DFT results

Calculations on orthorhombic Li4AgAuF10 (Amm2) with DFT-PBE yield a highest zone-centre vibration of the computed cell of 629.1 cm⁻¹.
Calculations on a neutral Te-on-Se antisite in Li2Cu2SeTe (P4mm) (24-atom cell) with DFT-HSE06 yield a computed widest gap near the Fermi level of 1.627 eV and a computed gap between filled and empty levels of 1.627 eV.
Calculations on the (010) facet of orthorhombic ordered Ta0.5Nb0.5As0.5P0.5 (Imm2) (6.8 Å thin film) with DFT-PBEsol yield a mean distance to the nearest neighbour of 2.499 Å, a distance between the film's outermost nuclei of 5.577 Å and a shortest distance between two atoms of 2.466 Å.
Calculations on the (001) facet of orthorhombic ZrSi2 (Cmcm) (5.5 Å thin film) with DFT-PBEsol yield a surface energy of 1.9 J/m².
Calculations on a film, in (10-10) orientation, of Pd (ca. 14 Å thick, outermost palladium exchanged for rhodium) with DFT-PBE (remark: doubtful) yield a net magnetic moment of 0.1 μB per atom.
With revPBE, we obtain for orthorhombic InGaAsN (I2_12_12_1) (remark: doubtful) a density of states within about 0.4 eV of the Fermi level of 0.014 states/eV per atom.
With PET-OMat-S+D3(BJ) (machine-learned potential), we obtain for BaSr3S6 (Imm2) a volume of 26 Å³ per atom.
With DFT-PBEsol, we obtain for a neutral S-on-Se antisite in a sheet of Ga2SeS (32-atom cell, from the pure elements) a formation energy of -0.2 eV.
With DFT-PBEsol, we obtain for the (110) facet of tetragonal LiAgCl2 (P4/mmm) (13.3 Å thin film) an electron affinity of 3.7 eV.
With DFT (LDA), we obtain for trigonal Ge7C (P-3m1) a density of states within about 0.4 eV of the Fermi level of 0.121 states/eV per atom.
Calculations on a neutral Si-on-Cr antisite (Si_Cr) in a sheet of CrSiTe3 (30-site supercell) with DFT-r2SCAN yield a height between the outermost atoms of 3.494 Å, a mean outward shift of the defect site's first shell of neighbours of 0.047 Å and a largest shift of a host atom of 0.050 Å.
With PET-OMat-S (machine-learned potential), we obtain for rhombohedral ordered Li2S0.5Se0.5 (R-3m) an elastic constant C44 of 27.19 GPa, a Poisson's ratio (Hill average) of 0.208, a longitudinal speed of sound in a polycrystal of 5.686 km/s, a transverse speed of sound in a polycrystal of 3.451 km/s and an elastic Debye temperature of 444.4 K.